crystal & case & functional & dipole moment change Δμ$_z$ per cell (z pointing out of the surface, after minus before the step, any volatile product removed) [e Å] \\
\hline
(111) surface of silicon with every outermost atom terminated by a single bromine atom & etch step (*Si)3SiBr + NH3(g) → (*Si)3Si(NH2) + HBr(g) (NH3 replacing Br), 1.15 nm² slab model & r2SCAN+rVV10 & 0.09 \\